First-principles data

PBEsol on HSE06 geometries run on 4H-silicon carbide (P6₃mc), substitutional N impurity at the C site next to a substitutional O impurity at the C site, 4H polytype, charge 0, spin 1/2, on the hexagonal site of C and the quasi-cubic site of C, about Cs symmetry, nucleus: C with 4 Si at 1.86 to 1.89 Å, 4.46 Å from the atom with the most spin, mean of 2 alike (remark: this charge is never the stable one) finished: ¹³C Fermi contact term a = 18.2 MHz, anisotropic ¹³C HFC A_aniso (A∥ = A_iso + 2A_aniso) = 0.63 MHz, Voronoi spin population of the atom = 0.010 electrons
PBEsol on HSE06 geometries run on α-quartz SiO2 (P3221), C on Si's site next to interstitial Cu, charge +2, spin 1/2, about C1 symmetry, nucleus: C with 3 O at 1.27 to 1.30 Å, part of the defect, 3.39 Å from the atom with the most spin finished: ¹³C Fermi contact term a = -0.04 MHz, anisotropic ¹³C HFC A_aniso (A∥ = A_iso + 2A_aniso) = 0.48 MHz, Voronoi spin population of the atom = 0.000 electrons
DD-PBE0 on HSE06 geometries run on cubic diamond (carbon), Cl at a substitutional site, charge +2, spin 1/2, about C3v symmetry, nucleus: C with 4 C at 1.51 to 1.55 Å, 4.29 Å from the atom with the most spin, mean of 3 alike finished: ¹³C Fermi contact term a = 8.54 MHz, anisotropic ¹³C HFC A_aniso (A∥ = A_iso + 2A_aniso) = 0.49 MHz, Voronoi spin population of the atom = 0.007 electrons
DD-PBE0 on HSE06 geometries run on wurtzite aluminum nitride, substitutional C impurity at the N site, charge +2, spin 1/2, about Cs symmetry, nucleus: C with 1 N at 1.59 Å and 4 Al at 1.95 to 2.30 Å, part of the defect and with the most spin (remark: this charge is never the stable one; the ground state is unsure) finished: ¹³C Fermi contact term a = 45.2 MHz, anisotropic ¹³C HFC A_aniso (A∥ = A_iso + 2A_aniso) = 55.9 MHz, Voronoi spin population of the atom = 0.606 electrons
HSE06 run on baddeleyite-type hafnium oxide, substitutional C impurity at the O site next to interstitial H, charge 0, spin 1/2, on the O site with 3 Hf at a mean 2.08 Å, about C1 symmetry, nucleus: C with 1 H at 1.10 Å and 3 Hf at 2.18 to 2.30 Å, part of the defect and with the most spin (remark: this charge is never the stable one) finished: ¹³C Fermi contact term a = 49.7 MHz, anisotropic ¹³C HFC A_aniso (A∥ = A_iso + 2A_aniso) = 63.7 MHz, Voronoi spin population of the atom = 0.687 electrons, spin-up minus spin-down s occupation in the atom's PAW sphere = 0.019 electrons, spin-up minus spin-down p occupation in the atom's PAW sphere = 0.358 electrons
PBEsol on HSE06 geometries run on alpha-Al2O3 (R-3c), C on Al's site next to N on O's site, charge +1, spin 1/2, about C1 symmetry, nucleus: C with 2 O at 1.31 Å and 1 N at 1.33 Å, part of the defect, 1.33 Å from the atom with the most spin (remark: this charge is never the stable one) finished: ¹³C Fermi contact term a = -18.5 MHz, anisotropic ¹³C HFC A_aniso (A∥ = A_iso + 2A_aniso) = 1.57 MHz, Voronoi spin population of the atom = 0.012 electrons